Computed values

| compound | space group | method | result |
|---|---|---|---|
| Pd(SO4)2·2H2O | P21/c | r²SCAN+rVV10 | nearest neighbours (H–O) 1.00 Å; nearest neighbours (S–O) 1.44 Å; nearest neighbours (Pd–O) 1.99 Å |
| Rb4SrBr6 | R-3c | r²SCAN+rVV10 | nearest neighbours (Sr–Br) 3.01 Å; nearest neighbours (Rb–Br) 3.40 Å |